{"compound": "SiO2", "space_group": "Cm", "system": "Vac_O^{×} defect (site 8 of 14), 36-atom supercell", "lab value": "undoped SiO2 (amorphous, fused silica): band gap 9.0 eV (298 K)", "method": "PBE+D3(BJ)", "calculated widest gap in the density of states around E_F [eV]": 5.208, "calculated ε(lowest unoccupied) − ε(highest occupied) [eV]": 5.208}
{"compound": "ScGe2SbSe5", "space_group": "P3m1", "method": "optB88-vdW", "calculated widest gap in the density of states around E_F [eV]": 0.667, "calculated ε(lowest unoccupied) − ε(highest occupied) [eV]": 0.667}
{"compound": "K2AgBi", "space_group": "Cmcm", "system": "Ge substituting for Bi, 12.5% Ge", "method": "PBE", "calculated widest gap in the density of states around E_F [eV]": 0.235, "calculated ε(lowest unoccupied) − ε(highest occupied) [eV]": 0.140}
{"compound": "Zn2Cd2Se3Te", "space_group": "Pmm2", "method": "HSE06+D3(BJ)", "calculated widest gap in the density of states around E_F [eV]": 1.361, "calculated ε(lowest unoccupied) − ε(highest occupied) [eV]": 1.361}
{"compound": "InAlO3", "space_group": "R3m", "method": "PBE0+D3(BJ)", "calculated widest gap in the density of states around E_F [eV]": 4.381, "calculated ε(lowest unoccupied) − ε(highest occupied) [eV]": 4.381}
{"compound": "Ga2AlAs3", "space_group": "P3m1", "system": "Cd substituting for Ga (site 3 of 4), 1 in 12", "method": "MS2", "calculated widest gap in the density of states around E_F [eV]": 0.522, "calculated ε(lowest unoccupied) − ε(highest occupied) [eV]": 0.000}
{"compound": "TaGaSr2O6", "space_group": "I4/m", "system": "Vac_O^{×} defect (4-fold site), 30-atom supercell", "method": "LAK", "calculated widest gap in the density of states around E_F [eV]": 2.790, "calculated ε(lowest unoccupied) − ε(highest occupied) [eV]": 2.790}
{"compound": "Ta2YLaO8", "space_group": "C2", "method": "HSE06@PBE", "calculated widest gap in the density of states around E_F [eV]": 5.979, "calculated ε(lowest unoccupied) − ε(highest occupied) [eV]": 5.979}